DFT results

Task: estimate the r2SCAN ΔSCF on r2SCAN+rVV10 geometries result for a C atom (bonded to 2 H, N and C; one of 2 alike) of intact adsorbed SiH3(NEt2) on Ru(0001) fully covered with fcc-site H (surface concentration Γ = 0.99 nm⁻²) (remark: not checked against measurements).
Answer: core-level C 1s binding-energy shift (relative to C bonded to 2 H, N and C in gaseous SiH3(NEt2), after adding the adsorbate-free surface's work function) -0.83 eV, initial-state part of the C 1s shift (relative to C bonded to 2 H, N and C in gaseous SiH3(NEt2), after adding the adsorbate-free surface's work function) 1.08 eV and final-state (screening) part of the C 1s shift (relative to C bonded to 2 H, N and C in gaseous SiH3(NEt2), after adding the adsorbate-free surface's work function) -1.91 eV